DFT results

PBE+U run on Ca4GdAu2 (P-1) finished: largest spin moment on one atom = 7.120 μB
rVV10 run on Ge2MoCrTe6, two-dimensional crystal, +2% uniaxial strain in its plane, at right angles to a shortest lattice vector, other dimensions held finished: largest spin moment on one atom = 3.159 μB
BLYP run on trirutile Ta2VO6, spins ferromagnetic finished: largest spin moment on one atom = 1.829 μB
PBE0 run on MnSe (R-3m) finished: largest spin moment on one atom = 4.459 μB